DFT results

At the r²SCAN level, the 121Sb Mössbauer spectrum of PuSb4O12 [Im-3] shows an isomer shift against InSb (Sb) of 8.59 mm/s, a quadrupole coupling (Sb) of 2.40 mm/s, a field gradient Vzz (Sb) of -5.47 ×10²¹ V/m² and a field gradient's asymmetry (Sb) of 0.00.